With PBEsol, we obtain for Co5Fe3 (Amm2, No. 38) a volume of 11 Å3/atom.

Calculations on S_F (next to 1 Ba, 2 F and 2 Sr) in SrBaF2I2 (P21/m, No. 11) (1 in 8) with PBE yield a calculated largest Eg near the Fermi energy of 2.543 eV and a calculated gap between the highest occupied and lowest unoccupied levels of 0.813 eV.

With PBEsol, we obtain for the (110) surface of beta1-ZnNi (P4/mmm, No. 123) (7.5 Å film) a surface energy σ of 1.9 J/m².

Calculations on a sheet of SnHfO3 (R-3) (1 layer) with HSE06@PBE yield a calculated band gap of 4.7 eV.

Calculations on an ultrathin sheet of SnTiSe4 (C2/m, No. 12) (3 layers) with PBE+D3(BJ) (remark: doubtful) yield an energy of cleavage of 0.4 J/m².

With PBE, we obtain for Nb3TaP4 (C2, No. 5) (remark: doubtful: it includes the strain energy of another functional's geometry) a mixing energy relative to NbP and TaP in the I41md structure of -1.022 meV per atom.

Calculations on SnSi5 (P2/m, No. 10) with r2SCAN yield a volume of 22 Å3/atom.

Calculations on neutral Mg_Cr in Cr2MgO4 (Fd-3m, No. 227) (28-atom cell, from the pure elements) with r2SCAN (remark: not the ground state) yield a defect formation energy of -0.3 eV.

Calculations on A-type Y2O3 with r2SCAN+D3(BJ)-ATM yield a calculated band gap of 4.7 eV. Measurements on Y2O3 (Ia-3) find a band gap of 5.6 eV (approximate value).

With PBE, we obtain for Si_Al (next to 6 Al, 2 Cu and 4 Ni) in Al2CuNi (P2/m, No. 10) (1 in 16) (remark: doubtful: it includes the strain energy of another functional's geometry) a ΔE_sub of 0.2 eV.

Calculations on Ag_Au in A15 AuZr3 (1 in 8) with PET-OMat-S (machine-learned potential) yield a ΔE_sub of 1.3 eV.

Calculations on the (001) surface of MoGeSi (Cmcm, No. 63) (4.6 Å film) with PBE yield a mean nearest-neighbour distance of 2.553 Å, a film thickness measured between the outermost atomic centers of 2.713 Å and a shortest nearest-neighbor distance of 2.505 Å.

With PBEsol, we obtain for neutral S_Co in Co2NiS4 (I41/amd, No. 141) (28-atom cell) an average outward breathing displacement of the defect's nearest neighbours of 0.080 Å and a maximum host-atom displacement Δr_max of 0.085 Å.

With SevenNet-l3i5 (machine-learned potential), we obtain for the (001) surface of MnP-type PdSi (9.3 Å film) a surface energy σ of 1.2 J/m².

With PBE, we obtain for an ultrathin sheet of 3R-WS2 (2 layers) (remark: doubtful) a CBM depth below vacuum of 3.8 eV.

Calculations on the (0001) surface of Ag2In3 (P-3m1) (11.7 Å film) with AM05 (remark: doubtful: it includes the strain energy of another functional's geometry) yield a surface energy σ of 0.5 J/m².

With PBEsol, we obtain for CdFeNa2As2 (P-4m2, No. 115) an enthalpy of formation of -0.2 eV per atom.

Calculations on RhNi2Al3 (C2/m) with PBEsol yield an electronic density of states near the Fermi level (within about 0.4 eV) of 0.461 states/eV per atom.

Calculations on neutral V_Mo (site 1 of 3) in Mo3WSe2Te6 (P3m1, No. 156) (36-atom cell) with rev-vdW-DF2 yield an average outward breathing displacement of the defect's nearest neighbours of -0.088 Å and a maximum host-atom displacement Δr_max of 0.108 Å.

With PBE, we obtain for IrCo (P4/mmm, No. 123) a volume of 13 Å3/atom.

Calculations on TiS2 (P-3m1, No. 164) with LDA yield an average band velocity magnitude at EF of 3.563 10⁵ m/s.

Calculations on the (100) surface of LaPdGa3 (I-4m2) (8.5 Å film) with LDA yield a mean nearest-neighbour distance of 2.592 Å.

With PBE, we obtain for Au_Co (next to 2 Co, 2 Pt and 6 Si) in PdPtCo2Si4 (Pm, No. 6) (1 in 8) (remark: doubtful: it includes the strain energy of another functional's geometry) a ΔE_sub of 1.7 eV.

With PBEsol, we obtain for the (11-20) surface of NbTaN2 (P-6m2, No. 187) (5.9 Å film) a surface energy σ of 3.3 J/m².